DFT results

Task: estimate the r²SCAN ΔSCF result for an O atom (of a hydroxyl; neighbours Zn at 2.07 Å (which has 5 O), In at 2.09 Å (4 O); H at 0.968 Å; 0.97 Å from the defect) at an O vacancy holding two H (charge +2; as one H on metal and a hydroxyl; the missing O was bonded to 2 In, 1 Ga and 1 Zn; nearest metals Zn at 2.0 Å, Ga at 2.1 Å, In at 2.6 Å, In at 2.7 Å and Ga at 3.3 Å) in amorphous InGaZnO4 of low density (4.75 g/cm³) (remark: a learned potential made the glass; without the cell's charged background, about 0.2 eV higher per unit of positive charge).
Answer: O 1s core-level shift (CLS) from the mean O binding energy in the pristine film 1.90 eV

Q: What does r²SCAN on r²SCAN+rVV10 geometries give for an O atom (bonded to Mo) of intact adsorbed MoO2Cl2 on clean AlN(10-10) slab (surface coverage 1.08 nm⁻²) (remark: partly dissociated, with a bond stretched by over 18%; at best metastable, as a reacted form is lower; less sure, as electrons probably drifted into a level that the hole pulls down)?
A: The net Bader charge of the core-ionized oxygen atom, core-hole charge included is -0.49 e and the Bader electrons gained by the adsorbate upon core-hole creation (overestimates the charge transfer) is 0.42.